Calculated properties

According to WC, wurtzite BeTe (space group P63mc) (+2.4% biaxial strain in the (0001) plane) has a theoretical lowest direct bandgap of 2.416 eV. Experiment gives unstrained BeTe (F-43m) a smallest direct gap of 4.2 eV.
According to HSE06, Cs3At2IBr3Cl3 (space group Cm) has a theoretical lowest direct bandgap of 2.980 eV.
According to PBEsol, GaAl4N5 (space group No. 71) (at p = 3 GPa) has a theoretical lowest direct bandgap of 3.435 eV.
According to N12, InAlPAs (space group No. 160) has a theoretical lowest direct bandgap of 1.465 eV.
According to r2SCAN, SrSnF6 (space group No. 225) has a theoretical lowest direct bandgap of 6.703 eV.
According to HSE06, BeZnS2 (space group P-4m2) (-1.5% biaxial strain in the (001) plane) has a theoretical lowest direct bandgap of 4.265 eV.
According to HSE06, In4GaPAs4 (space group Imm2) (-2.4% uniaxial strain along [010]) has a theoretical lowest direct bandgap of 0.569 eV, a strain energy of 4.496 meV/atom and a stress along the uniaxial loading direction (positive for tension) of -2.260 GPa.
According to HSE06, Cd4SnSiO8 (space group No. 216) has a theoretical lowest direct bandgap of 2.217 eV.